DFT results

r2SCAN meta-GGA run on MoSi2-type Ti2Pd(103) slab finished: surface energy per unit area = 1.92 J m-2
r2SCAN meta-GGA run on AgSi15C16(010) slab (#8) finished: surface energy per unit area = 2.49 J m-2
r2SCAN meta-GGA run on In2V2O7(111) slab (#227) finished: surface energy per unit area = 0.80 J m-2
r2SCAN meta-GGA run on CaPd4P3(113) slab (#123) finished: surface energy per unit area = 0.87 J m-2
r2SCAN meta-GGA run on Mn3Fe3Ga2(001) slab (#47) finished: surface energy per unit area = 1.86 J m-2
r2SCAN+U run on BaTa2V2O11(0001) slab (#166) finished: surface energy per unit area = 0.54 J m-2
DFT (PBEsol) run on ZrNiGe2(112) slab (#129), NSP calculation finished: surface energy per unit area = 1.71 J m-2
r2SCAN meta-GGA run on Sr2Fe2O5(101) slab (#69) finished: surface energy per unit area = 1.02 J m-2
r2SCAN+rVV10 run on ordered BiTe0.5S2.5(130) slab (#63) (remark: perhaps lowered by a distortion) finished: surface energy per unit area = 0.22 J m-2
r2SCAN+rVV10 run on Bi3Sb (R-3m), (10-11) surface (remark: perhaps lowered by a distortion) finished: surface energy per unit area = 0.39 J m-2
r2SCAN meta-GGA run on Sc2CoZn(102) slab (#123) finished: surface energy per unit area = 1.56 J m-2
r2SCAN meta-GGA run on Lu12TaSb3O28 (C2/m), (101) surface finished: surface energy per unit area = 1.06 J m-2
r2SCAN+U run on Fe7(BP4O16)(PO4)4(102) slab (#1) (remark: may be polar) finished: surface energy per unit area = 0.68 J m-2
DFT-LDA run on Zr2Ge(103) slab (#140) finished: surface energy per unit area = 2.32 J m-2
r2SCAN meta-GGA run on ordered ZnSiSb0.5As1.5(11-1) slab (#5) finished: surface energy per unit area = 0.70 J m-2
r2SCAN+rVV10 run on Ba3Sb4(011) slab (#43) finished: surface energy per unit area = 0.53 J m-2